formula; symmetry; system; method; Ir isomer shift δ (vs. Ir metal) [mm/s]
IrZn2Si; P63/mmc; 193Ir Mössbauer spectrum; r2SCAN; 0.56
orthorhombic IrNi₅; Cmmm; 193Ir Mössbauer spectroscopy; r2SCAN; 0.77